AlCu [P6₃/mmc, no. 194] | DFT (r2SCAN) | mean density of states in a window of roughly ±0.4 eV centred on EF: 0.220 states/eV per atom
BiSb3Se3Te3 [Cm] | PET-OMat-S+D3(BJ) (machine-learned potential) (remark: without LO-TO splitting) | ω_max(Γ): 179 cm-1
ZrS₂ (zirconium disulfide), isolated sheet, under -0.75% of biaxial strain in its plane | DFT (LDA) | valence band maximum below the vacuum level: 6.5 eV
Sc3Ga2N5 [C2/m] | DFT (LDA) | lowest zone-centre optic mode frequency (negative when imaginary): 88.34 cm-1 | average electronic part of the relative permittivity: 9.635
ScAlN2 [P3m1], (11-20) surface, 10.0 Å film | WC | computed E_gap: 2.2 eV
(100)-oriented PdPtGeSi surface [Pmn2₁, no. 31], 3.6 Å film | DFT-PBE (remark: doubtful: it includes the strain energy of another functional's geometry) | surface energy σ: 1.0 J m-2
layered hexagonal aluminum nitride, substitutional C impurity at the N site (C_N), 1 in 24 | WC (remark: doubtful: it includes the strain energy of another functional's geometry) | energy of substitution: 4.9 eV
K₂AgGaF₆ [Fm-3m, no. 225] | DFT-PBE | E_form: -2.4 eV atom⁻¹
LiAgCl₂ [I4₁/amd, no. 141], substitutional K impurity at the Ag site (K_Ag), 1 in 8 | DFT-PBE (remark: doubtful: it includes the strain energy of another functional's geometry) | energy of substitution: -2.9 eV
(110)-oriented L10 NiFe surface [P4/mmm, no. 123], 8.7 Å film | DFT-PBEsol | work function φ: 4.7 eV
Au2Ag [Immm], (010) surface, 10.2 Å film | DFT-PBEsol | average nearest-neighbor distance: 2.845 Å | separation of the film's two opposite outermost atomic planes: 8.126 Å | minimum nearest-neighbour distance: 2.826 Å
BeMgO2 [P3m1], (11-20) surface, 6.1 Å film | HSE06@PBE | electron affinity: 1.9 eV
YGa2N3 [P3m1], Zn substituting for Ga (site 2 of 2), 1 in 8 | PBEsol+U | total magnetic moment per cell: 0.999 Bohr magnetons | largest single-site spin moment (m_max): 0.144 Bohr magnetons
Zn2SSe [R3m], (11-20) surface, 5.8 Å film | DFT-PBEsol | average nearest-neighbor distance: 2.303 Å | separation of the film's two opposite outermost atomic planes: 4.323 Å | minimum nearest-neighbour distance: 2.248 Å
TiMo₃CN₃ [P3m1, no. 156], neutral Mo monovacancy (V_Mo) (site 3 of 3), 32-atom cell | DFT-PBE | mean density of states in a window of roughly ±0.4 eV centred on EF: 0.357 states/eV per atom
GeSiO₄ [Pmn2₁, no. 31] | HSE06@PBE | computed largest energy gap near the Fermi level: 4.861 eV | computed HOMO-LUMO gap: 4.861 eV